When Hf3Zr6Ti3Fe2Se4 (P31m) (at 6 GPa) is calculated with r2SCAN, the DOS near EF (about ±0.4 eV) is 0.696 states/eV per atom.
We ran SCAN on B2 TiRu (Pm-3m) and found that its reflectance at 589 nm is 59.32 %, its refractive index at a wavelength of 589 nm is 5.812, its Im(ñ) at 589 nm is 3.279, its refractive index at a wavelength of 193 nm is 0.884 and its Im(ñ) at 193 nm is 2.930.
When Ru2Co8In5Ga (I4/mmm) is calculated with PBEsol, the formation energy from the elements is 0.1 eV per atom.
When cubic NbCu₃ (Fm-3m) is calculated with WC, the computed band gap is 0.0 eV.
When cubic ordered CdTe₀.₇₅Se₀.₂₅ (P-43m) (-0.8% biaxial strain in the (001) plane) is calculated with BLYP, the computed band gap is 0.5 eV.
We ran optB88-vdW on orthorhombic TaNb₂Cr₂N₅ (Imm2) and found that its DOS near EF (about ±0.2 eV) is 0.473 states/eV per atom, its spin polarization near the Fermi level is 7.71 % and its maximum local spin moment is 2.368 Bohr magnetons.
We ran PBEsol on tetragonal BaVNiAs₂ (I-4m2) (spins 120° spiral) and found that its DOS near EF (about ±0.4 eV) is 0.581 states/eV per atom, its maximum local spin moment is 1.114 Bohr magnetons and its E − E(FM start) is 4.978 meV per V atom.
When hexagonal Co₂In (P6₃/mmc) is calculated with r2SCAN, the atomic volume is 14 Å³ per atom.
We ran r2SCAN on MgVF6 (C2/m) (C2/m order with 100% unlike pairs) and found that its atomic volume is 13 Å³ per atom.
We ran PET-MAD-S 1.6 (machine-learned potential) on tetragonal AuCu₃ (P4/nmm) and found that its lowest ω_opt(Γ) (< 0 if imaginary) is 52.41 cm-1.
We ran PBEsol on rhombohedral SrMgNi₄Sn₂ (R-3m) and found that its atomic volume is 17 Å³ per atom.
We ran r2SCAN+D3(BJ) on cinnabar (mercury sulfide) (P3₂21) (+3% shear strain between [1-100] and [11-20]) and found that its conduction-band effective mass is 0.59 m_0. Experiment gives unstrained HgS (zinc blende, F-43m) an electron mass of 0.05 m_e.
When K2OsO2F4 (C2/m) is calculated with HSE06, the computed Eg (direct) is 3.229 eV.
We ran PET-OMAD-S (machine-learned potential) on monoclinic Rb₂SrSn₂S₄ (C2/m) (+2% biaxial strain in the (001) plane) and found that its E_strain is 3.327 meV atom⁻¹ and its half-trace of the in-plane stress tensor (compression negative) is 0.877 GPa.
We ran r2SCAN on monoclinic Co₃NiAl₂ (Cm) (+0.8% biaxial strain in the (100) plane) and found that its magnetization M is 0.8 μ_B/atom.
We ran MS1 on D019 Ti3In (P63/mmc) and found that its computed band gap is 0.0 eV.
We ran r2SCAN on ScInAlN3 (P3m1) and found that its conduction-band effective mass is 0.29 m_0.
We ran SevenNet-l3i5 (machine-learned potential) on tetragonal TaNi₅ (P4/mmm) and found that its atomic volume is 12 Å³ per atom.
We ran HSE06 on Sc3CoGa3Ge2 (P-62m) (+0.75% uniaxial strain along [1-100]) and found that its atomic volume is 17 Å³ per atom.
We ran MACE-MPA-0 (machine-learned potential) on orthorhombic CaMg₂NiSe₄ (Fmmm) and found that its atomic volume is 21 Å³ per atom.
We ran MACE-MPA-0 (machine-learned potential) on orthorhombic NbIr₂Ni (Cmcm) and found that its Hill shear modulus is 123.8 GPa, its polycrystalline Young's modulus (Hill) is 327.3 GPa, its Hill-averaged Poisson ratio is 0.322, its longitudinal acoustic velocity (polycrystalline average) is 5.494 km s⁻¹, its transverse wave speed cT in a polycrystalline solid is 2.816 km s⁻¹ and its elastic Debye temperature θD is 387.3 K.
When cubic Ti₆ZnGa (Pm-3) (+4.5% biaxial strain in the (001) plane) is calculated with HSE06, the DOS near EF (about ±0.2 eV) is 0.625 states/eV per atom.
When monoclinic La₈Cu₂Ag (C2/m) is calculated with r2SCAN, the a is 18.88 Å, the cell parameter along the b axis is 5.283 Å, the c-axis lattice parameter is 7.130 Å, the crystallographic density Dx is 6.617 g/cm^3, the avg. NN distance rNN is 2.968 Å and the angle between the a and c axes of the conventional cell is 108.1 degrees.
When YPtMn (Pmma) is calculated with PET-OMat-S (machine-learned potential) (remark: not the ground state; doubtful: it relaxed to a cell whose proportions differ from the given one's by over 8%), the Hill shear modulus is 29.79 GPa, the polycrystalline Young's modulus (Hill) is 77.89 GPa, the Hill-averaged Poisson ratio is 0.307, the longitudinal acoustic velocity (polycrystalline average) is 3.414 km s⁻¹, the transverse wave speed cT in a polycrystalline solid is 1.801 km s⁻¹ and the elastic Debye temperature θD is 219.3 K.